DFT results

Within ωB97M-V//r2SCAN+rVV10, tricarbonyl(2,3-dimethylbutadiene)ruthenium adsorbed on amorphous Al2O3 with 7.2 OH per nm² (0.90 intact molecules per nm²) (remark: not checked against measurements; one small patch, and a learned potential made the glass; the surface is metastable, as it has a lower form) is found to have an Ead (negative values indicate attraction to the surface) of -1.01 eV. H2 adsorbed on Al-terminated Al3Ta(110) was studied in rev-vdW-DF2 (remark: this method missed its lab check), where its adsorption energy, with more negative values meaning stronger binding equals -0.06 eV. NH3 adsorbed on Mo(110) precovered with 2.9 (CH3)3CN per nm² (1.75 nm² cell) was studied in rev-vdW-DF2 (remark: this method missed its lab check on clean surfaces), where its adsorption energy, with more negative values meaning stronger binding equals -0.81 eV. Within rev-vdW-DF2, SiF2I2 adsorbed on Si-terminated NiSi2(111) (remark: this method missed its lab check) is found to have an adsorption energy, with more negative values meaning stronger binding of -0.49 eV and a formation energy with HF(g), SiH₄(g), HI(g) and H₂(g) as reference species of -4.25 eV. Within vdW-DF2, NH adsorbed on the clean Ru(0001) surface (0.99 intact molecules per nm²) (remark: the same calculation in r2SCAN+rVV10 missed its lab check) is found to have an Ead (negative values indicate attraction to the surface) of -4.68 eV. Within RPA@PBEsol//r2SCAN+rVV10, H₂S adsorbed on an amorphous SiO₂ surface carrying 4.1 F per nm² (0.69 intact molecules per nm²) (remark: not checked against measurements; one small patch, and a learned potential made the glass; the surface is metastable, as it has a lower form) is found to have an Ead (negative values indicate attraction to the surface) of -0.19 eV. Within RPA@PBEsol//r2SCAN+rVV10, HF/Si₀.₅Ge₀.₅(100)-p(2×2), bare surface, buckled dimers (0.82 intact molecules per nm²) (remark: not checked against measurements; one random arrangement of the alloy) is found to have an Ead (negative values indicate attraction to the surface) of -0.16 eV. Within optB88-vdW//rev-vdW-DF2, Al(C₂H₅)₃* on Al-terminated RuAl(100) (remark: the same calculation in rev-vdW-DF2 missed its lab check) is found to have an adsorption energy, with more negative values meaning stronger binding of -1.69 eV and a formation energy (reference species: Al(s), CH₄(g), H₂(g)) of 2.51 eV.